Calculated properties

C-type InP3O9 (Cc) by r2SCAN meta-GGA -> In 5s orbital occupancy per atom 0.5, VBM-referenced center of mass of the occupied In 5s partial DOS -6.54 eV, In 5p orbital occupancy per atom 0.7, VBM-referenced center of mass of the occupied In 5p partial DOS -4.71 eV, P 3p orbital occupancy per atom 1.1, VBM-referenced center of mass of the occupied P 3p partial DOS -5.62 eV
L11 AgSbTe2 by r²SCAN+rVV10 -> principal component of the electric field gradient at the silver site 0.42 ×10²¹ V/m², electric field gradient asymmetry η at the silver nucleus 0.00, principal component of the electric field gradient at the antimony site -0.15 ×10²¹ V/m², electric field gradient asymmetry η at the antimony nucleus 0.00, size of the Sb NMR quadrupolar coupling CQ 1.99 MHz, highest Sb NQR frequency 0.597 MHz
KZn(CO3)F (P-6c2) by r2SCAN meta-GGA -> size of the O NMR quadrupolar coupling CQ 7.72 MHz, highest O NQR frequency 2.20 MHz, principal component of the electric field gradient at the fluorine site 8.44 ×10²¹ V/m², electric field gradient asymmetry η at the fluorine nucleus 0.00
FePt6Sn (P4/mmm) by r2SCAN meta-GGA -> partial DOS of Fe 3d states at EF per eV and Fe atom 0.11, partial DOS of Pt 5d states at EF per eV and Pt atom 0.59, partial DOS of Sn 5s states at EF per eV and Sn atom 0.009, partial DOS of Sn 5p states at EF per eV and Sn atom 0.063
PbIr4S8 (C2) by r2SCAN meta-GGA -> shortest Ir–S bond length 2.31 angstrom, shortest Pb–S bond length 2.91 angstrom
Lu2Ti4O11 (C2/c) by r2SCAN meta-GGA -> principal component of the electric field gradient at the lutetium site 10.6 ×10²¹ V/m², electric field gradient asymmetry η at the lutetium nucleus 0.90, size of the Lu NMR quadrupolar coupling CQ 892 MHz, highest Lu NQR frequency 175 MHz
Tl2BaCeCl8 (Pmmm) by HSE06 hybrid DFT -> calculated band gap Eg 1.09 eV
GaTiSnCl6 (C2) by r²SCAN+U+rVV10 -> electron effective mass in a direction tilted 18 degrees from the a axis 6.7 m₀, effective electron mass at 18° to the ab-plane normal 15 m₀, conduction-band effective mass along b 23 m₀
WMo3Te2Se6 (P3m1) by r²SCAN+rVV10 -> C11 175 GPa, C12 40.9 GPa, C13 11.4 GPa, C33 47.7 GPa, C44 16.2 GPa, C14 0.0 GPa
MgAl2O4 (Imma) by r2SCAN meta-GGA -> Al 3p orbital occupancy per atom 0.7, VBM-referenced center of mass of the occupied Al 3p partial DOS -3.62 eV, O 2p orbital occupancy per atom 5.3, VBM-referenced center of mass of the occupied O 2p partial DOS -2.34 eV
Pd7SnSe2 (I4/mmm) by r2SCAN meta-GGA -> principal component of the electric field gradient at the tin site -3.55 ×10²¹ V/m², electric field gradient asymmetry η at the tin nucleus 0.00, principal component of the electric field gradient at the selenium site 4.14 ×10²¹ V/m², electric field gradient asymmetry η at the selenium nucleus 0.00
RbEuZrF7 (Cmcm) by r²SCAN shifted to the HSE06 gap -> calculated E_onset − Eg 0.03 eV, photon energy at which the direct absorption coefficient reaches 10 μm⁻¹ 2.61 eV, α_direct at λ = 589 nm 0.00 per μm, ideal solar cell efficiency η (thickness L = 0.5 μm, direct absorption) 8.7 %
NaTl(SeO4)2 (C2/m) by r2SCAN meta-GGA -> shortest Se–O bond length 1.60 angstrom, shortest Tl–O bond length 2.22 angstrom, shortest Na–O bond length 2.32 angstrom
NbFeRuPt (Pmmm) by r2SCAN meta-GGA -> ε″ (interband, 3 eV) 26, ε″ (interband, 5 eV) 9.3
TiCuGaSi (P4/nmm) by r2SCAN meta-GGA -> density of states at the Fermi energy 0.53 per eV per atom
TlPbMnCl5 (C2/c) by r²SCAN+U+rVV10 -> mean atomic volume 30.9 Å³/atom
Rb3PaGe2O8 (P-3m1) by r2SCAN meta-GGA -> average Bader charge of Rb 0.87 e, average Bader charge of Pa 3.05 e, average Bader charge of Ge 2.41 e, average Bader charge of O -1.31 e
WNi12Ga3 (P4/mmm) by r2SCAN meta-GGA -> partial DOS of W 5d states at EF per eV and W atom 0.35, partial DOS of Ni 3d states at EF per eV and Ni atom 0.38, partial DOS of Ga 4s states at EF per eV and Ga atom 0.028, partial DOS of Ga 4p states at EF per eV and Ga atom 0.11
PbPaUS6 (P-31c) by r²SCAN+rVV10 -> Pb 6s orbital occupancy per atom 1.9, VBM-referenced center of mass of the occupied Pb 6s partial DOS -7.22 eV, Pb 6p orbital occupancy per atom 1.4, Pa 6d orbital occupancy per atom 2.7, Pa 5f orbital occupancy per atom 1.6, VBM-referenced center of mass of the occupied Pa 5f partial DOS -1.81 eV
NbGeSb (P4/nmm) by r2SCAN meta-GGA -> nearest-neighbour Ge–Ge distance 2.64 angstrom, shortest Nb–Ge bond length 2.75 angstrom, shortest Nb–Sb bond length 2.88 angstrom
TlCo2SbCl8 (C2/m) by r²SCAN+U+rVV10 -> effective mass of electrons 11.00 m₀
Rb3SbSe3 (P213) by r²SCAN+rVV10 -> me* (DOS) 14 m₀, effective density of states at the conduction band edge at 300 K 1.3e+21 cm^-3, energy separation between the two lowest conduction bands 0.00 eV, mh* 11 m₀, hole DOS effective mass 14 m₀, VB effective density of states at 300 K 1.3e+21 cm^-3
Ta4Al3 (P6/mmm) by r2SCAN meta-GGA -> calculated band gap Eg 0.00 eV
CsSnBrCl2 (I4/mcm) by r²SCAN+rVV10 -> principal component of the electric field gradient at the cesium site -3.10 ×10²¹ V/m², electric field gradient asymmetry η at the cesium nucleus 0.00, size of the Cs NMR quadrupolar coupling CQ 0.257 MHz, highest Cs NQR frequency 0.055 MHz, principal component of the electric field gradient at the tin site -1.47 ×10²¹ V/m², electric field gradient asymmetry η at the tin nucleus 0.00